First-principles data

PBE gives Be incorporated on the Al sublattice (Be(Al)) (site 1 of 4) in Al4Ga2PAs5 (P3m1) (25% Be doping) (remark: doubtful) a M_tot per cell of 0.000 Bohr magnetons and a max. atomic spin moment ms of 0.000 Bohr magnetons.
PBEsol gives the (11-20) facet of ZnMgO2 (R-3m) (7.6 Å thick film) an electron affinity of 3.9 eV.
In experiments on PbS (Fm-3m), the ionisation energy is 5 eV (photoemission threshold). HSE06 predicts that the (110) surface of galena (PbS) (Fm-3m) (10.6 Å film) has an E_vac − E_VBM of 4.6 eV.
PBEsol predicts that Fe2SbAsS2 (P-1) has a volume per atom of 15 Å3/atom.